Formula  Case  Method  Remark  Result
a-InZnO (In:Zn = 1:5)  O atom (bonded to 1 In and 3 Zn; 2.83 Å from the defect) at interstitial H (charge -1; as H on metal; nearest metals Zn at 1.7 Å, Zn at 1.7 Å, Zn at 2.9 Å, Zn at 3.1 Å and Zn at 3.2 Å)  DFT (r2SCAN)  not checked against measurements; a learned potential made the glass; usually not the lowest form at this charge; without the cell's charged background, about 0.2 eV higher per unit of positive charge; with the core hole its sign may differ  O 1s XPS binding energy shift (initial-state approximation) referenced to the mean of all O sites in the defect-free film -0.20 eV; initial-state O 1s core-level shift (CLS) from the same atom's binding energy in the pristine structure -0.09 eV
H₂O(ads) → OH(ads) + H(ads) on RhSi(011) (MnP structure, b < a < c), Si termination, Si precoverage 12.6 nm⁻²  slab cell with a surface area of 1.58 nm²  rev-vdW-DF2  not checked against measurements; the surface itself rearranges; the layer rearranges into a higher form than its reference, and a lower one may exist; the search may have missed a lower arrangement of the layer  ΔE_r (each adsorbed species calculated separately) -1.05 eV
Cu(CH3C(O)CHC(CH2)O)(P(CH3)3) adsorbed on Al/Cu-terminated η2-CuAl(001) (axes b < c < a)  -  rev-vdW-DF2  a bond is so stretched that an adsorbate may be little more than its pieces  Bader charge on the adsorbate (net) -1.84 e; adsorption-induced work function change at a coverage of one adsorbate per 1.48 nm² -0.95 eV; highest harmonic vibrational frequency of the adsorbate 3093 cm^-1
zinc blende AlN with Sr on 12.5% of the cation sites and Hf on 12.5% of the cation sites  stress-free, one quasi-random Al36Sr6Hf6N48 cell  HSE06 on r2SCAN+rVV10 geometries  this method missed its lab check  calculated E_g (counting any defect levels) 2.68 eV
Ge(111) with one H on each top Ge atom  etch step (*Ge)GeBr3 + Br(g) → *Ge• + GeBr4(g) (Br• breaking the last Ge-Ge back bond; once the site has reacted with 2 HBr), 1.25 nm² slab cell  HSE06-D3(BJ)//r2SCAN+rVV10  this method missed its lab check on barriers; a barrierless path may exist; its electronic state is in doubt; semilocal DFT tends to lower or remove radicals' barriers  intrinsic activation energy (relative to the adsorbed reactant) 0.69 eV; transition-state energy relative to the adsorbed products 2.16 eV; overall energy barrier, desorption included (largest energy rise from any state to any later state) 0.69 eV
amorphous indium gallium zinc oxide with an atomic ratio of In:Ga:Zn = 1:3:2  Ga atom (with a share of the trapped electrons; neighbours O at 1.85, 2.01 and 2.08 Å; nearest metal Zn at 2.57 Å; 1.59 Å from the defect) at an O vacancy with one H 2.1 Å away (charge -1; as H on metal; the missing O was bonded to 1 In, 1 Ga and 1 Zn; the metals nearest to the vacant site are Zn at 1.5 Å, Ga at 1.6 Å, In at 2.4 Å, Ga at 3.1 Å and Zn at 3.3 Å)  LAK ΔSCF on r2SCAN geometries  not checked against measurements; a learned potential made the glass; the structure isn't a minimum in HSE06; metals trap two of the electrons, and in HSE06 such forms are almost never as stable as charge +1; without the cell's charged background, about 0.2 eV higher per unit of positive charge  Ga 2p core-level shift (CLS) from the mean Ga binding energy in the pristine film -0.49 eV
Rh/o-ZrO₂/Rh stack in short circuit ((001)-oriented Pca2_1 film, (111)-oriented metal)  8-cation-layer monodomain film, abrupt interfaces, face-centered cubic rhodium strained to match, cubic fluorite as the polarization reference  LDA on r2SCAN+rVV10 geometries  not checked against measurements  E_⊥ in the film (normal to the film plane, negative if opposing P) 3.7 MV/cm
initially bare Pd(111), after adsorbing 1.3 Cl per nm²  0.79 nm² cell  RPBE//r2SCAN+rVV10  its electronic state is in doubt; r2SCAN+rVV10 missed its lab check on level shifts; r2SCAN+rVV10's magnetism here may be an artefact  φ 5.12 eV; Δφ vs. the unmodified surface 0.10 eV
non-crystalline Hf₂Si₂O₅N₂  reaction Si-N + H2 → Si-H + H-N of one molecule with one Si-N bond, at one 1.74 Å bond picked as typical, with the attacked Si bonded to 1 O and 3 N, and the leaving N to 2 Si and 1 Hf at angles of 91° and 138° to the bond  PBE0-D3(BJ) on r2SCAN+rVV10 geometries  the same calculation in r2SCAN+rVV10 missed its lab check on reaction energies; a learned potential made the glass; the search is unsure in glasses with a metal; the attacked bond doesn't fully break  reaction energy relative to the gas-phase molecule and the pristine glass (negative = exothermic) 1.05 eV
amorphous In-Ga-Zn oxide (In:Ga:Zn = 4:2:3)  In atom (neighbours O at 2.04, 2.10 and 2.12 Å; nearest metal Ga at 3.12 Å; 1.94 Å from the defect) with the most spin in its sphere at an O vacancy holding one H (charge 0; as H on metal; the missing O was bonded to 2 In and 2 Zn; nearest metals In at 1.9 Å, Zn at 2.2 Å, In at 2.3 Å, Zn at 2.3 Å and In at 3.3 Å)  LAK on r2SCAN geometries  not checked against measurements; a learned potential made the glass; the isotropic part lacks core polarization; this form is never the stable one in HSE06  ¹¹⁵In hyperfine tensor average (A_xx + A_yy + A_zz)/3 3594 MHz; principal value of A(¹¹⁵In) with the smallest magnitude 3499 MHz; A_mid(¹¹⁵In) (hyperfine principal value of intermediate magnitude) 3502 MHz; largest-magnitude eigenvalue of the In-115 hyperfine matrix 3780 MHz
isolated Fe_ad on H:Si(100)-(2×1) (one Si–H bond per dimer atom)  -  rev-vdW-DF2  the same calculation in r2SCAN+rVV10 missed its lab check on metal adatoms; the adatom is metastable, as it's lower once it enters or rearranges the surface; it lies within the top layers, so is no ordinary adatom  adatom adsorption energy, E_ads = E(slab+atom) − E(slab) − E(atom) -3.130 eV
F_O in amorphous In-Ga-Zn-O (In:Ga:Zn = 5:1:6)  O site with Ga–O = 1.87 Å and Zn–O = 2.02, 2.10, 2.14 Å before defect formation, E_F = E_CBM, chemical potentials from ½F₂ and ½O₂  HISS  a learned potential made the glass; not checked against measurements; one site in one model; may include the glass's own relaxation; includes a lasting rearrangement of the glass  formation energy of the defect in the +1 charge state -1.35 eV
Zr_1 on W(110)  -  r2SCAN+rVV10  -  minimum adatom–W distance at the TS of the lowest-barrier hop 2.60 Å; perpendicular height at the transition state for the most favourable hop, referenced to the clean surface's highest atom 2.14 Å; QTAIM (Bader) charge at the saddle point of the lowest-barrier hop 0.91 e; absolute Hirshfeld spin moment of the adatom at the saddle point of the easiest hop 0.55 μ_B
an O vacancy with 2 N in place of 2 O beside it near the interface of amorphous HfO2 on amorphous In2O3  5.4 Å into the amorphous HfO2 from interface 1  TASK  one site in one model; a metastable level in HSE06; involves a charge at which two N have bonded as N2 or its anion; the defect moves or rebonds away from this site; includes a wider rearrangement of the stack; an unsure charge correction; the same calculation in HSE06 missed its lab check  E_t − E_v (+5/+4), a-In₂O₃ 1.51 eV
an O vacancy holding one H in amorphous In-Sn oxide (In:Sn = 5:1)  -  DD-PBE0  a learned potential made the glass; not checked against measurements; leaves out levels buried in the valence band; some of its traps are shallow in r2SCAN, and may ionise in a larger cell  standard deviation across sites of the occupied Kohn–Sham defect state energy, in the -1 charge state 0.24 eV
the gas-phase protolysis MoO2Cl2 + HBr → MoO2BrCl + HCl  -  transition-state theory with Eckart tunneling on ωB97M-V//ωB97X-D3(BJ)  this method missed its lab check on rates  decadic logarithm of the fraction of reactive collisions in the infinite-pressure limit at 100 °C -12.0; decadic logarithm of the fraction of reactive collisions in the infinite-pressure limit at 200 °C -10.3; decadic logarithm of the fraction of reactive collisions in the infinite-pressure limit at 300 °C -9.2; decadic logarithm of the fraction of reactive collisions in the infinite-pressure limit at 400 °C -8.4
amorphous Al₂O₃ with a surface OH density of 7.2 nm⁻²  surface Al atom (bonded to 4 O; 3.0 Å below the adsorbate-free surface's top heavy atom) beside the adsorbed product of the step O-H* + InMe3 → O-InMe2* + CH4, adsorption density 0.90 nm⁻²  PBEsol ΔSCF on r2SCAN+rVV10 geometries  its lab check passed, but had no case like this; one small patch, and a learned potential made the glass; the surface is metastable, as it has a lower form; the product may have lower forms  ΔBE(Al 2p3/2) vs. the substrate peak 0.47 eV
N on C's site with added H near the interface of nitrided SiO2 on the polar faces of 4H-SiC  depth 1.4 Å into 4H-SiC measured from interface 1, the (0001) Si face of 4H-SiC facing nitrided SiO₂  DFT (r2SCAN)  one site in one model; one charge is only metastable; the same calculation in HSE06 missed its lab check  0/-1 CTL referenced to the 4H-SiC VBM 2.66 eV; -1/-2 CTL referenced to the 4H-SiC VBM 3.10 eV
aqueous half-reaction [VOF₂(OH)(H₂O)]⁻ + H₂O + H⁺ + e⁻ → [VF₂(OH)₂(H₂O)₂]⁻  -  r2SCAN-D4/SMD//B3LYP-D4 with 12 explicit outer waters  the method's mean absolute error on like measurements is 0.30 V  standard half-cell reduction potential versus SHE -0.16 V
gaseous GaMe(dmae)  name: (2-dimethylaminoethoxo)(methyl)gallium  G0W0@ωB97X-D3(BJ)//ωB97X-D3(BJ)  not checked against measurements  vertical ionization energy from occupied level 25 (counted from the HOMO, degenerate levels as one) 23.8 eV; vertical ionization energy from occupied level 26 (counted from the HOMO, degenerate levels as one) 24.0 eV; vertical ionization energy from occupied level 27 (counted from the HOMO, degenerate levels as one) 24.7 eV; vertical ionization energy from occupied level 28 (counted from the HOMO, degenerate levels as one) 24.7 eV; vertical ionization energy from occupied level 29 (counted from the HOMO, degenerate levels as one) 29.1 eV; vertical ionization energy from occupied level 30 (counted from the HOMO, degenerate levels as one) 29.9 eV
amorphous SiO2 with one OH group to six Si (modelled as Si36O75H6)  reaction Si-OH + HBr → Si-Br + H2O of one molecule with one Si-OH bond, at one 1.61 Å bond picked as typical, with the attacked Si bonded to 4 O, and the leaving O to 1 H and 1 Si at an angle of 125° to the bond, with the molecule beside it, before it reacts  r2SCAN+rVV10  the glass is a bond-switching model  q_Bader(attacked Si) 3.26 e; AIM charge on the departing oxygen atom -1.50 e; q_Bader(Br of the molecule) -0.24 e; partial charge (Bader) on the transferred H 0.23 e
vacant As site near the interface of Al₂O₃ with As-terminated GaAs(001)  9.4 Å into the GaAs from interface 1, the upper As-terminated (001) face of GaAs against Al2O3, at a site bonded to 4 Ga  HISS  one site in one model; a metastable level in HSE06; the same calculation in HSE06 missed its lab check  Fermi level position above the GaAs VBM where the stable charge state changes between +3 and +2 0.28 eV; Fermi level position above the GaAs VBM where the stable charge state changes between +1 and 0 1.00 eV; Fermi level position above the GaAs VBM where the stable charge state changes between 0 and -1 0.92 eV
reaction Cu(hfac)(cod)* → Cu(cyclo[CH2CH2CHCHCH2CHCHCH])(hfac)* + H* on Al-terminated θ-CuAl2(001) precovered with 13.7 H per nm²  1.83 nm² cell, cod: 1,5-cyclooctadiene, hfac: hexafluoroacetylacetonate  harmonic transition-state theory on optB88-vdW//rev-vdW-DF2  the same calculation in rev-vdW-DF2 missed its lab check on clean surfaces' barriers; the surface itself rearranges; the layer rearranges into a higher form than its reference, and a lower one may exist; may include a further rebuilding of the surface; any barrier to entering the layer is left out; may be too fast, as any rise to the separated fragments isn't counted  log10(s_r) at 300 °C, with s_r the reactive sticking coefficient without blocking by the layer 0.0
Rh on W's site in amorphous W39Si23N38  mean over sites  RPBE on r2SCAN geometries  not checked against measurements; a learned potential made the glass; only 1 site gave a value; sites were chosen for an easy hop of the host's atom  impurity–vacancy binding energy with a neighboring V_W (positive values mean attraction) 0.56 eV; activation energy of the vacancy hop relative to that of W itself (difference in barriers minus vacancy binding) -0.13 eV